DFT results

We ran PBEsol on CoCu7 in P-6m2 and found that its electronic DOS in a window of about ±0.2 eV centered on the Fermi energy is 0.703 states/eV per atom, its DOS spin polarization near E_F is -51.05 % and its maximum site-projected spin moment is 1.061 μ_B.